Simulation summary

## BaSiZn (P6_3/mmc, #194), cell and coordinates from the r²SCAN meta-GGA
r2SCAN+SOC results
mean Fermi velocity: 4.95 ×10⁵ m/s

## L12 Pd3Y, cell and coordinates from the r²SCAN meta-GGA
r²SCAN results
mean Fermi velocity: 7.58 ×10⁵ m/s